Simulation summary

Formula & Symmetry & System & Functional & ∫(ρ↑ − ρ↓) dV over the atom's Voronoi cell [electrons] \\
\hline
4H-SiC & No. 186 & Os replacing Si, 4H polytype, charge +2, spin 1, on the quasi-cubic site of Si, about C3v symmetry, nucleus: Os with 4 C at 1.94 Å, part of the defect and with the most spin & r2SCAN on HSE06 geometries & 1.096 \\